{"formula": "B-Nb2O5", "sg": "C2/c", "case": "(001) surface, ending in O over O, from the bulk band edges", "xc": "r²SCAN", "conduction band minimum below the vacuum level [eV]": 5.09, "expt.": "Nb2O5 (phase not stated): electron affinity = 4.25 eV (from conduction band minimum versus vacuum)"}
{"formula": "monoclinic HfO2", "sg": "P21/c", "case": "La on Hf's site next to interstitial Li", "xc": "HSE", "remark": "some electrons of La_Hf–Li_i(-2) may be the host's own; some electrons of Li_i(-1) may be the host's own", "binding energy for La_Hf (q = -1) + Li_i (q = -1) → (La_Hf-Li_i) (q = -2) (> 0 is attractive) [eV]": 0.01}
{"formula": "h-BN", "sg": "P63/mmc", "case": "Al on B's site next to N on B's site", "xc": "PBE0", "remark": "N_B(+2) may not be converged", "binding energy for Al_B (q = 0) + N_B (q = +2) → (Al_B-N_B) (q = +2) (> 0 is attractive) [eV]": 0.95}
{"formula": "moly disulfide", "sg": "No. 187", "xc": "r²SCAN+rVV10", "exfoliation energy [meV/Å²]": 19.9, "exfoliation energy E_exf [meV/atom]": 58, "E_exf (lower-energy stacking) [meV/Å²]": 22.7, "single-layer ionization energy (IE) [eV]": 6.16}
{"formula": "monoclinic Pt3Si", "case": "Pt–Si exchange defect, charge: 0", "xc": "r²SCAN", "defect formation energy E_form of a closely spaced antisite pair [eV]": 1.89}
{"formula": "ZrO2", "sg": "Pca21", "case": "Si on Zr's site, in the growth that favours it most", "xc": "r²SCAN with HSE06 band edges", "remark": "further charges may be stable", "formation energy with the Fermi level at midgap [eV]": 2.84}
{"formula": "ZnRu4Ti3", "sg": "No. 166", "case": "(0001) surface, Zn-terminated, with Ru beneath and, on the other side, Ru-terminated, with Ti beneath", "xc": "r²SCAN", "averaged surface energy E_surf [J m⁻²]": 2.52, "average of the principal surface stresses (mean of both faces, tension positive) [N/m]": 2.0}
{"formula": "Ga3Cu3SiSe8", "sg": "No. 81", "case": "Sn substitutional on Ga, site 2g at 0 0.5 0.74", "xc": "r²SCAN with HSE06 band edges", "number of unpaired electrons (q = +1)": 0.00, "number of unpaired electrons (q = 0)": 1, "number of unpaired electrons (q = -1)": 0.00}